formula; space group; theory; result
SrPbSeS; P4/mmm, no. 123; G0W0 from r2SCAN; theoretical difference between the direct and fundamental G0W0 band gaps without excitonic effects 0.00 eV
Zr4N5Te; P-3m1, no. 164; r²SCAN; "mass per unit volume 6.27 g/cm^3; energy relative to competing phases 107 meV atom⁻¹; atomization energy per atom 6.47 eV/atom; density of states at the Fermi level 0.15 per eV per atom"